| compound | functional | result |
|---|---|---|
| O adsorbed on monolayer Tc on Ru(0001) | HSE06 (our DFT code) | E_ad of O at 1/4 ML coverage -3.57 eV; adsorbate-induced work function change at 1/4 ML 0.10 eV |
| Σ13(510) boundary in molybdenum decorated with sulfur at interstitial void 1 | LDA (SIESTA, unrelaxed, minimal basis) | specific resistance AR 0.5282 fΩ m² |
| Σ17(410) molybdenum grain boundary | r2SCAN (our DFT code, relaxing) | grain boundary excess energy 2.15 J/m²; GB expansion e_GB 0.233 Å |
| a Σ11(113) grain boundary in Ir with Si in hole 1 | PET-MAD (a learned potential) | segregation energy per point defect -0.403 eV; grain boundary excess energy -0.0699 J/m²; GB expansion e_GB 1.03 Å |
| Σ5 twist (100) grain boundary in Cu with C in hole 1 and C in hole 2 and S for its roomy atom | PET-MAD (a learned potential) | segregation energy per point defect -0.519 eV; grain boundary excess energy 0.0390 J/m²; GB expansion e_GB 0.972 Å |
| selenium incorporated in the film on the silicon site surrounded by 5 titanium and 1 silicon atoms (site 9) in sample 10 of silicon contacted with amorphous Ti₀.₅₀Si₀.₅₀ | r2SCAN (VASP, relaxed, force limit: 0.01) | dopant segregation energy referenced to the bulk -1.65 eV; change in electron barrier height (ΔΦ_B,n) -0.0216 eV; extra volume due to the impurity atom 1.76 Å^3 |
| (101̄4) grain boundary in Ru with interstitial B at site 1 | PET-MAD (a learned potential) | segregation energy per point defect -2.05 eV; grain boundary excess energy 0.363 J/m²; GB expansion e_GB 0.389 Å |
| germanium atom migrating via Si⁰–C–O, where carbon replaces Si²⁺, in model B of the +4.0%-strained Si(001)–SiO₂ interface (entry no. 12, Si–Si distance 2.34 Å, Si–O–Si angle 138°) | HSE06 (VASP, on relaxed structures) | form. energy w.r.t. the atom in c-Si 2.81 eV; site energy difference (final site minus initial site) -2.95 eV |
| chemisorbed oxygen on V(110) with +4% lattice strain | PET-MAD (a learned potential) | E_ad of O at 1/4 ML coverage -6.40 eV; differential adsorption energy of oxygen on going from 1/4 to 1/2 monolayer -5.93 eV; differential O adsorption energy from 1/2 to 1 ML -5.03 eV; perpendicular O vibrational frequency at 1/4 ML 512 cm^-1 |
| oxygen on a monolayer of Mg on Au(111) | PET-MAD (a learned potential) | E_ad of O at 1/4 ML coverage -5.13 eV; differential adsorption energy of oxygen on going from 1/4 to 1/2 monolayer -5.11 eV; differential O adsorption energy from 1/2 to 1 ML -3.63 eV; perpendicular O vibrational frequency at 1/4 ML 388 cm^-1 |
| oxygen on Ni(111) at +6% strain | the mean of r2SCAN and BEEF-vdW | E_ad of O at 1/4 ML coverage -2.62 eV; differential adsorption energy of oxygen on going from 1/4 to 1/2 monolayer -1.91 eV; ΔE_swap of the top two layers with O adsorbed 0.00 eV atom⁻¹ |
| Be migration along O-Si⁴⁺-O at the Si(111)/SiO₂ interface under -1.5% strain (model E, around site 1, Si-O-Si angles 121° and 128°) | PET-MAD (a learned potential) | form. energy w.r.t. the atom in c-Si 1.54 eV; migration energy barrier 0.351 eV |